Simulation summary

Calculations on the gas-phase reaction Ge(nBu)Cl3 → GeHCl3 + C4H8 (C4H8: 1-butene) with transition-state theory on CCSD(T)//PBE0-D3(BJ) (remark: not checked against measurements) yield a log10(k∞/s⁻¹) at 200 °C of -24.0, a log10(k∞/s⁻¹) at 300 °C of -17.5 and a log10(k∞/s⁻¹) at 400 °C of -12.9. Calculations on the gas-phase reaction Al(NEtMe)3 → AlH(NEtMe)2 + MeN=CHMe with transition-state theory on ωB97M(2)//PBE0-D3(BJ) (remark: not checked against measurements) yield a log10(k∞/s⁻¹) at 200 °C of -5.1, a log10(k∞/s⁻¹) at 300 °C of -2.0 and a log10(k∞/s⁻¹) at 400 °C of 0.3. Calculations on the gas-phase reaction Se(NEtMe)2 → SeH(NEtMe) + MeN=CHMe with transition-state theory on ωB97M-V//PBE0-D3(BJ) (remark: not checked against measurements) yield a log10(k∞/s⁻¹) at 200 °C of -9.4, a log10(k∞/s⁻¹) at 300 °C of -5.4 and a log10(k∞/s⁻¹) at 400 °C of -2.5. Calculations on the gas-phase reaction TeHI → Te + HI with transition-state theory on PBE0-D3(BJ) (remark: not checked against measurements; the products need a change of spin) yield a log10(k∞/s⁻¹) at 200 °C of -4.5, a log10(k∞/s⁻¹) at 300 °C of -1.4 and a log10(k∞/s⁻¹) at 400 °C of 0.8. Calculations on the gas-phase reaction ZrCl3(NHtBu) → ZrCl3(NH2) + Me2C=CH2 with transition-state theory on r2SCAN-D4//PBE0-D3(BJ) (remark: not checked against measurements) yield a log10(k∞/s⁻¹) at 200 °C of -12.1, a log10(k∞/s⁻¹) at 300 °C of -7.5 and a log10(k∞/s⁻¹) at 400 °C of -4.2. With transition-state theory on r2SCAN-D4//PBE0-D3(BJ), we obtain for the gas-phase reaction AlMe2(NHiPr) → AlMe2(NH2) + propene (remark: not checked against measurements) a log10(k∞/s⁻¹) at 200 °C of -19.2, a log10(k∞/s⁻¹) at 300 °C of -13.5 and a log10(k∞/s⁻¹) at 400 °C of -9.5. With transition-state theory on PBE0-D3(BJ), we obtain for the gas-phase reaction Si(NMe2)3(NEt2) → SiH(NMe2)3 + EtN=CHMe (remark: not checked against measurements) a log10(k∞/s⁻¹) at 200 °C of -20.8, a log10(k∞/s⁻¹) at 300 °C of -14.9 and a log10(k∞/s⁻¹) at 400 °C of -10.8. With transition-state theory on ωB97M-V//PBE0-D3(BJ), we obtain for the gas-phase reaction Hf(NMe2)3(NEtMe) → Hf(NHMe)(NMe2)3 + C2H4 (remark: not checked against measurements) a log10(k∞/s⁻¹) at 200 °C of -17.7, a log10(k∞/s⁻¹) at 300 °C of -12.3 and a log10(k∞/s⁻¹) at 400 °C of -8.5. Calculations on the gas-phase reaction Si(NHMe)4 → SiH(NHMe)3 + HN=CH2 with transition-state theory on CCSD(T)//PBE0-D3(BJ) (remark: not checked against measurements) yield a log10(k∞/s⁻¹) at 200 °C of -24.0, a log10(k∞/s⁻¹) at 300 °C of -17.6 and a log10(k∞/s⁻¹) at 400 °C of -13.0. Calculations on the gas-phase reaction AlH2(NEt2) → AlH3 + EtN=CHMe with transition-state theory on r2SCAN-D4//PBE0-D3(BJ) (remark: not checked against measurements; the saddle lies below the separated products) yield a log10(k∞/s⁻¹) at 200 °C of -0.3, a log10(k∞/s⁻¹) at 300 °C of 2.3 and a log10(k∞/s⁻¹) at 400 °C of 4.0. With transition-state theory on ωB97M-V//PBE0-D3(BJ), we obtain for the gas-phase reaction GaH2(OMe) → GaH3 + HCHO (remark: not checked against measurements; the saddle lies below the separated products) a log10(k∞/s⁻¹) at 200 °C of -2.9, a log10(k∞/s⁻¹) at 300 °C of -0.1 and a log10(k∞/s⁻¹) at 400 °C of 1.9. Calculations on the gas-phase reaction SnMe3(OiPr) → SnHMe3 + Me2CO with transition-state theory on r2SCAN-D4//PBE0-D3(BJ) (remark: not checked against measurements) yield a log10(k∞/s⁻¹) at 200 °C of -7.2, a log10(k∞/s⁻¹) at 300 °C of -3.7 and a log10(k∞/s⁻¹) at 400 °C of -1.2. Calculations on the gas-phase reaction SeH(NH2) → Se + NH3 with transition-state theory on ωB97M(2)//PBE0-D3(BJ) (remark: not checked against measurements; the products need a change of spin) yield a log10(k∞/s⁻¹) at 200 °C of -4.5, a log10(k∞/s⁻¹) at 300 °C of -1.4 and a log10(k∞/s⁻¹) at 400 °C of 0.8. With transition-state theory on PBE0-D3(BJ), we obtain for the gas-phase reaction SbH2(OtBu) → SbH2(OH) + Me2C=CH2 (remark: not checked against measurements) a log10(k∞/s⁻¹) at 200 °C of -11.1, a log10(k∞/s⁻¹) at 300 °C of -6.8 and a log10(k∞/s⁻¹) at 400 °C of -3.7. With transition-state theory on r2SCAN-D4//ωB97M-V, we obtain for the gas-phase reaction In(OEt) → InH + MeCHO (remark: not checked against measurements; the saddle lies below the separated products) a log10(k∞/s⁻¹) at 200 °C of -1.4, a log10(k∞/s⁻¹) at 300 °C of 1.9 and a log10(k∞/s⁻¹) at 400 °C of 4.1. With transition-state theory on r2SCAN-D4//PBE0-D3(BJ), we obtain for the gas-phase reaction In(NEt2) → InH + EtN=CHMe (remark: not checked against measurements; the saddle lies below the separated products) a log10(k∞/s⁻¹) at 200 °C of 1.7, a log10(k∞/s⁻¹) at 300 °C of 3.9 and a log10(k∞/s⁻¹) at 400 °C of 5.4. With transition-state theory on ωB97M(2)//PBE0-D3(BJ), we obtain for the gas-phase reaction P(nPr)3 → PH(nPr)2 + propene (remark: not checked against measurements) a log10(k∞/s⁻¹) at 200 °C of -20.1, a log10(k∞/s⁻¹) at 300 °C of -14.1 and a log10(k∞/s⁻¹) at 400 °C of -9.9. With transition-state theory on ωB97M-V//PBE0-D3(BJ), we obtain for the gas-phase reaction InCl2(NiPr2) → InCl2(NHiPr) + propene (remark: not checked against measurements) a log10(k∞/s⁻¹) at 200 °C of -17.3, a log10(k∞/s⁻¹) at 300 °C of -12.0 and a log10(k∞/s⁻¹) at 400 °C of -8.2. Calculations on the gas-phase reaction SiH3Et → SiH4 + C2H4 with transition-state theory on PBE0-D3(BJ) (remark: not checked against measurements) yield a log10(k∞/s⁻¹) at 200 °C of -23.1, a log10(k∞/s⁻¹) at 300 °C of -16.8 and a log10(k∞/s⁻¹) at 400 °C of -12.4. With transition-state theory on ωB97M-V//PBE0-D3(BJ), we obtain for the gas-phase reaction Si(NHtBu)4 → Si(NH2)(NHtBu)3 + Me2C=CH2 (remark: not checked against measurements) a log10(k∞/s⁻¹) at 200 °C of -17.8, a log10(k∞/s⁻¹) at 300 °C of -12.3 and a log10(k∞/s⁻¹) at 400 °C of -8.5. With transition-state theory on ωB97M(2)//PBE0-D3(BJ), we obtain for the gas-phase reaction SiH3(OEt) → SiH2 + EtOH (remark: not checked against measurements) a log10(k∞/s⁻¹) at 200 °C of -22.1, a log10(k∞/s⁻¹) at 300 °C of -15.8 and a log10(k∞/s⁻¹) at 400 °C of -11.4. Calculations on the gas-phase reaction InH2(OMe) → InH + MeOH with transition-state theory on ωB97M-V//PBE0-D3(BJ) (remark: not checked against measurements) yield a log10(k∞/s⁻¹) at 200 °C of -7.2, a log10(k∞/s⁻¹) at 300 °C of -3.5 and a log10(k∞/s⁻¹) at 400 °C of -1.0. Calculations on the gas-phase reaction Ag(NEt2) → AgH + EtN=CHMe with transition-state theory on PBE0-D3(BJ) (remark: not checked against measurements) yield a log10(k∞/s⁻¹) at 200 °C of -3.3, a log10(k∞/s⁻¹) at 300 °C of -0.3 and a log10(k∞/s⁻¹) at 400 °C of 1.8. Calculations on the gas-phase reaction AsH2(iBu) → AsH + isobutane with transition-state theory on r2SCAN-D4//PBE0-D3(BJ) (remark: not checked against measurements; the products need a change of spin) yield a log10(k∞/s⁻¹) at 200 °C of -8.5, a log10(k∞/s⁻¹) at 300 °C of -4.7 and a log10(k∞/s⁻¹) at 400 °C of -2.1. Calculations on the gas-phase reaction AlH2(NMe2) → AlH3 + MeN=CH2 with transition-state theory on r2SCAN-D4//PBE0-D3(BJ) (remark: not checked against measurements; the saddle lies below the separated products) yield a log10(k∞/s⁻¹) at 200 °C of -3.9, a log10(k∞/s⁻¹) at 300 °C of -0.1 and a log10(k∞/s⁻¹) at 400 °C of 2.2. With transition-state theory on ωB97M-V//PBE0-D3(BJ), we obtain for the gas-phase reaction Pb(NEt2)2 → Pb(NHEt)(NEt2) + C2H4 (remark: not checked against measurements) a log10(k∞/s⁻¹) at 200 °C of -13.6, a log10(k∞/s⁻¹) at 300 °C of -8.9 and a log10(k∞/s⁻¹) at 400 °C of -5.6. Calculations on the gas-phase reaction Ti(NMe2)3(OtBu) → Ti(NMe2)3(OH) + Me2C=CH2 with transition-state theory on ωB97M(2)//ωB97M-V (remark: not checked against measurements) yield a log10(k∞/s⁻¹) at 200 °C of -14.0, a log10(k∞/s⁻¹) at 300 °C of -9.1 and a log10(k∞/s⁻¹) at 400 °C of -5.7. Calculations on the gas-phase reaction TeH(OEt) → Te + EtOH with transition-state theory on PBE0-D3(BJ) (remark: not checked against measurements; the products need a change of spin) yield a log10(k∞/s⁻¹) at 200 °C of -4.2, a log10(k∞/s⁻¹) at 300 °C of -1.2 and a log10(k∞/s⁻¹) at 400 °C of 1.0. With transition-state theory on r2SCAN-D4//PBE0-D3(BJ), we obtain for the gas-phase reaction InMe2(NHEt) → InMe2(NH2) + C2H4 (remark: not checked against measurements) a log10(k∞/s⁻¹) at 200 °C of -14.3, a log10(k∞/s⁻¹) at 300 °C of -9.5 and a log10(k∞/s⁻¹) at 400 °C of -6.1. With transition-state theory on ωB97M-V//PBE0-D3(BJ), we obtain for the gas-phase reaction SnH3(NH2) → SnH2 + NH3 (remark: not checked against measurements) a log10(k∞/s⁻¹) at 200 °C of -9.9, a log10(k∞/s⁻¹) at 300 °C of -5.9 and a log10(k∞/s⁻¹) at 400 °C of -3.0. Calculations on the gas-phase reaction ZnMe(NEt2) → ZnHMe + EtN=CHMe with transition-state theory on ωB97M-V//PBE0-D3(BJ) (remark: not checked against measurements) yield a log10(k∞/s⁻¹) at 200 °C of -5.7, a log10(k∞/s⁻¹) at 300 °C of -2.3 and a log10(k∞/s⁻¹) at 400 °C of 0.1. Calculations on the gas-phase reaction Ti(NEtMe)4 → Ti(NHMe)(NEtMe)3 + C2H4 with transition-state theory on r2SCAN-D4//PBE0-D3(BJ) (remark: not checked against measurements) yield a log10(k∞/s⁻¹) at 200 °C of -15.8, a log10(k∞/s⁻¹) at 300 °C of -10.7 and a log10(k∞/s⁻¹) at 400 °C of -7.2.